Calculated properties

HSE06 ΔSCF on r2SCAN geometries run on alpha-alumina (R-3c), C-C pair (C(O)–C(Al)), charge -1, atom: O with 1 C at 1.46 Å and 3 Al at 1.98 to 2.09 Å, 1.5 Å from the defect (remark: such values missed their lab check) finished: binding-energy shift of the O 1s photoemission peak from its position in the defect-free material = 0.81 eV
RPBE on rev-vdW-DF2 geometries run on single Au atom on freestanding 1H-TaS2 monolayer with one S vacancy in the top S layer (remark: the same calculation in r2SCAN+rVV10 missed its lab check) finished: binding energy at the most stable site, relative to the free atom (positive = bound) = 2.69 eV, transition-state energy for penetration relative to the free atom = 1.60 eV, relative energy of the deepest site (zero: adatom on pristine sheet) = -1.75 eV, energy relative to an adatom on the pristine sheet at the transition state for passing through = 2.53 eV
DD-PBE0 run on H interstitial in 1:1:2 (In:Ga:Zn) amorphous In-Ga-Zn oxide (remark: a learned potential made the glass; not checked against measurements) finished: std. dev. among sites of the +1/-1 transition energy level (only hydride sites kept for q = -1) = 0.20 eV
transition-state theory on optB88-vdW//r2SCAN+rVV10 run on amorphous WO3 surface bearing 4.1 OH groups per square nanometer, a model of the native oxide on W metal, reaction [C4H9S]* + MoCl5 → Cl* + [C4H9S]MoCl4 at a full inhibitor layer of butanethiol (bound by BuSH + OH* → C4H9S* + H2O; 4.1 per nm²), supercell area 1.46 nm², p_gas = 10 Pa (remark: not checked against measurements; a lower path may exist; a structure isn't fully relaxed; an unconfirmed saddle; one patch of a glass that a learned potential made; other bonds change too; with estimated vibrations) finished: log10 of the rate constant of the reverse reaction in s⁻¹ at 400 °C = 8.5
r2SCAN+rVV10 run on substrate-free ZrO2 film with a thickness of 4 cation layers, cut parallel to the (101) plane of the polar Pca21 crystal, polar axis along c, 3 H2O adsorbed on each surface and 1 H⁺ transferred from the positive to the negative surface per 37 Å² cell (remark: not checked against measurements) finished: surface stress along the 5.06 Å cell edge (tensile positive) = 0.64 N/m, diagonal component of the surface stress tensor perpendicular to the 5.06 Å lattice vector (tension taken as positive) = 0.89 N/m, abs. shear surface stress (along the 5.06 Å cell axis) = 0.71 N/m
harmonic transition-state theory on r2SCAN+rVV10//rev-vdW-DF2 run on CH3NC(CH2)NCH3(ads) → CH3NC(CH2)NCH2(ads) + H(ads) on the Ru(10-11) surface (remark: the same calculation in rev-vdW-DF2 missed its lab check on barriers) finished: 200 °C forward rate constant, log10(k/s⁻¹) = 8.2, 300 °C forward rate constant, log10(k/s⁻¹) = 9.0, 400 °C forward rate constant, log10(k/s⁻¹) = 9.6, log10 of the site-normalized backward rate constant in s⁻¹ at unit coverages, 300 °C = 5.8
RPBE//r2SCAN+rVV10 run on sixfold-coordinated site on the α-AlF3 (01-12) surface, ligand transfer F* + SiCl4 → Cl* + SiFCl3, which hands Cl to a top Al atom (originally bonded to 6 F; already with 1 Cl in place of as many F), 1.92 nm² surface cell (remark: r2SCAN+rVV10 missed its lab check on barriers) finished: E(TS) − E(adsorbed state) = 2.13 eV, energy of the transition state relative to the isolated reactants = 2.46 eV, activation energy of the reverse reaction, measured from the adsorbed products = 1.25 eV
r2SCAN+rVV10 run on a shorted capacitor of polar (Pca21) HfO2 (001) between IrAl(110) electrodes, 8 cation planes thick, CsCl-type IrAl strained to fit the film, abrupt single-domain model, polarization counted from cubic fluorite, planes counted from the interface that the polarization points away from (remark: not checked against measurements) finished: out-of-plane polar off-centering of cations relative to anions in cation plane 2 = 0.28 Å, out-of-plane polar off-centering of cations relative to anions in cation plane 3 = 0.29 Å, out-of-plane polar off-centering of cations relative to anions in cation plane 4 = 0.30 Å, out-of-plane polar off-centering of cations relative to anions in cation plane 5 = 0.30 Å, out-of-plane polar off-centering of cations relative to anions in cation plane 6 = 0.31 Å, out-of-plane polar off-centering of cations relative to anions in cation plane 7 = 0.32 Å
B2GP-PLYP-D3(BJ)//ωB97X-D3(BJ) run on gaseous AlH(SiH3), name: hydrido(silyl)aluminium (remark: not checked against measurements) finished: vertical ionisation energy (VIE) = 7.38 eV, adiabatic ionization energy = 6.55 eV, electron affinity at the fixed neutral geometry = 0.88 eV, AEA = 1.37 eV, anion vertical electron detachment energy (VEDE) = 1.78 eV
RPBE//rev-vdW-DF2 run on Al(CH2CHCH2)(CH3)(ads) → Al(CH3)(ads) + CH2CHCH2(ads) on mixed-terminated (Al/Rh) RhAl(110) (remark: this method puts whole depositions too far uphill) finished: ΔrE for separately adsorbed species = -0.55 eV
scalar-relativistic PBE0 run on isolated neutral S–Ca atom pair, lowest unrestricted SCF solution located (remark: unlike r2SCAN's) finished: Nα − Nβ at R = 0.7 Å = 2, Nα − Nβ at R = 1.1 Å = 0.00, Nα − Nβ at R = 1.3 Å = 0.00
rev-vdW-DF2//r2SCAN+rVV10 run on bare amorphous InGaZnO4, etch step CF4(g) → CF3 (on 1 O) + F (on 1 Ga and 1 Zn) (CF4 breaking its C-F bond), 1.16 nm² cell (remark: not checked against measurements; one patch of a glass that a learned potential made) finished: E_act (adsorbed reactants → TS) = 2.00 eV, E(TS) − E(separated reactants) = 1.73 eV, backward activation energy Ea,b = 3.14 eV, largest energy rise from any state to a later one on the reaction profile (overall barrier) = 2.00 eV
HSE06 hybrid DFT run on Si dangling bond (backed by two Si and one O) with added SH near the interface of HfO2/SiO2 on Si(001), d = 0.6 Å into Si, interface 1: upper Si(001)/SiO2 (remark: one site in one model; the site was built around H, so may be tight; a lower structure may be missing; not checked against measurements) finished: E_bind (>0 = bound) relative to free SH•, charge 0 before and after = 2.79 eV, binding energy (positive if bound) relative to a free SH radical (Fermi level at the VBM of Si) = 2.39 eV, binding energy (positive if bound) relative to a free SH radical (Fermi level at mid-gap of Si) = 2.79 eV, binding energy (positive if bound) relative to a free SH radical (Fermi level at the CBM of Si) = 2.79 eV
r2SCAN meta-GGA run on Mn at the Σ13 (431) symmetric tilt grain boundary about [-111] in fcc Cu, solute concentration at the boundary of 1 atom/0.98 nm² (remark: this method missed its lab check) finished: impurity segregation energy from substitutional solution in bulk copper, energetically most favourable site (negative if bound) = -0.43 eV
LDA on PBEsol geometries run on tetragonal ditungsten nitride (I41/amd), randomly placed Al atoms on W sites, 9% of W sites, equivalent to 6.2 per 100 total lattice sites finished: density of states at the Fermi level = 0.45 states/(eV atom)
LC-ωPBE-D3(BJ)/SMD//B3LYP-D4 run on aqueous Si-N scission with H3PO4 as the etching species (Si(CH3)(NH2)2-NHSiH3 cluster for SiCN), 3 additional explicit H₂O, etchant at 1 mol L⁻¹, alternative pathway (associative) rather than the lowest found (remark: this method missed its lab check; ωB97M-V's Si-N barriers are far below those from measured etch rates) finished: ΔG‡(25 °C, largest rise from reactants or any earlier minimum) = 66.0 kJ mol⁻¹
PBEsol + Boltzmann transport with a constant mean free path run on weberite-type Ag2Te2O7, r²SCAN geometry, a < c < b setting (remark: not checked against measurements; it has a gap, or nearly one, in some functional, so may be no metal) finished: transverse orbital magnetoresistance Δρ/ρ at Bλ = 100 T nm (averaged over three axes) = 2.5 %, transverse orbital magnetoresistance Δρ/ρ at Bλ = 1000 T nm (averaged over three axes) = 70 %, orbital contribution to the longitudinal magnetoresistance at Bλ = 100 T nm, averaged over x, y and z = 0.97 %, orbital contribution to the longitudinal magnetoresistance at Bλ = 1000 T nm, averaged over x, y and z = 11 %
r2SCAN + Landauer transport run on MnP-type NiSi(010) / one sheet of h-BN / MnP-type NiSi(010) junction, bottom→top, matched at 3:16:3 surface cells, ≤ 2% strain, relative twists 10° then 10° between adjacent close-packed rows, zigzag edge direction of the sheet (remark: this method missed its lab check on sharp joins of pure metals; an idealized interface; a layer is distorted or partly rebuilt; a lower structure may exist) finished: RA = 31.6 fΩ m², mean electron reflection probability = 94.9 %, specific Landauer conductance (per unit area) = 0.03004 ×10¹⁵ S/m²
HISS run on carbon dangling bond with three silicon back bonds near the interface between SiO2 and the polar surfaces of 4H-SiC, 0.8 Å into the 4H-SiC from interface 2, the C face, (000-1), of 4H-SiC against SiO2, total charge 0, reaction: C-H + H2O → C-OH + H2 (remark: one path at one site in one model; an end point may not be fully relaxed; the path dips below its end; not checked against measurements) finished: ΔE = E_final − E_initial = 2.45 eV
r2SCAN meta-GGA run on WC-type tantalum nitride, Re at the Ta position (Re(Ta)) (remark: not checked against measurements) finished: defect relaxation volume = -2.2 Å3, formation energy sensitivity to equibiaxial tensile strain in the (001) plane, ∂E_form/∂ε = 67 meV/%, strain derivative of the defect formation energy under uniaxial tension along [100] = 24 meV/%
RPBE run on Σ89 (994)[1-10] symmetric tilt grain boundary in bcc Ta (remark: not checked against measurements; may depend on the cell's size) finished: work of separation = 3.71 J m-2
transition-state theory with Eckart tunneling on PW6B95-D3(BJ)//ωB97X-D3(BJ) run on the gas-phase silylation IrH(CO)4 + SiH4 → Ir(SiH3)(CO)4 + H2 (remark: not checked against measurements) finished: decadic logarithm of the reaction rate constant in cm³ per molecule per second at 100 °C in the high-pressure limit = -45.1, decadic logarithm of the reaction rate constant in cm³ per molecule per second at 200 °C in the high-pressure limit = -38.4, decadic logarithm of the reaction rate constant in cm³ per molecule per second at 300 °C in the high-pressure limit = -34.0, decadic logarithm of the reaction rate constant in cm³ per molecule per second at 400 °C in the high-pressure limit = -30.8
optB88-vdW//r2SCAN+rVV10 run on a-SiO2 (4.1 OH/nm²), reaction [CHO2]* + Hf(NMe2)4 → NMe2* + [CHO2]Hf(NMe2)3 (Hf(NMe2)4 = tetrakis(dimethylamido)hafnium) at a full inhibitor layer of HCOOH (bound by HCOOH + OH* → CHO2* + H2O; 4.1 per nm²), 1.45 nm² supercell (remark: not checked against measurements; one patch of a glass that a learned potential made; the slab has a lower form) finished: reaction energy before product desorption, relative to the separated reactants = -1.96 eV, energy of the separated products relative to the separated reactants = -1.09 eV
rev-vdW-DF2//r2SCAN+rVV10 run on clean monoclinic HfO2(-111) substrate after HCOOH adsorption, molecular adsorption, coverage 0.76 nm⁻² (remark: at best metastable, as a reacted form is lower in r2SCAN+rVV10) finished: adsorption energy (negative if bound) = -1.38 eV